DFT results

Formula  System  Functional  Remark  ¹⁷O hyperfine coupling (Axx + Ayy + Azz)/3 [MHz]  Oxygen-17 anisotropic hyperfine constant b, defined by A∥ = a + 2b [MHz]  eQV_zz/h at the ¹⁷O nucleus [MHz]  N↑ − N↓ in the atom's Voronoi cell [electrons]
C-type Y2O3  N atom occupying an O lattice site, charge +2, spin 1/2, about C1 symmetry, nucleus: O with 1 N at 1.38 Å and 3 Y at 2.27 to 2.57 Å, 1.38 Å from the atom with the most spin  DD-PBE0 on HSE06 geometries  -  -25.1  -41.9  -10.9  0.232
θ-Al2O3  Al vacancy, charge +1, spin 1, on the Al site with 4 O at a mean 1.77 Å, about C1 symmetry, nucleus: O with 4 Al at 1.80 to 2.04 Å, 2.63 Å from the atom with the most spin  DD-PBE0 on HSE06 geometries  the state is in doubt  -3.71  -2.54  -0.97  0.026